{"compound": "La3ZnAl3Si2 (10-10) surface", "space_group": "P-62m, #189", "system": "6.2 Å thick", "method": "HISS", "remark": "doubtful: it includes the strain energy of another functional's geometry", "E_surf [J/m2]": 1.06}
{"compound": "Cs3Ag2Cl3Br2", "space_group": "I4/mmm", "system": "(100) surface, 7.7 Å film", "method": "r²SCAN", "E_surf [J/m2]": 0.17}